First-principles data

Within PBE, TiO2 (C2221) (remark: without LO-TO splitting) is found to have an ω_max(Γ) of 980 1/cm. In experiments on TiO2 (rutile, P42/mnm), the highest zone-centre phonon is 826 cm⁻¹ (Raman-active B2g mode).
Within LDA, PtNbSiP (P4/nmm) is found to have a density of states within about 0.2 eV of the Fermi energy of 0.394 states/eV per atom.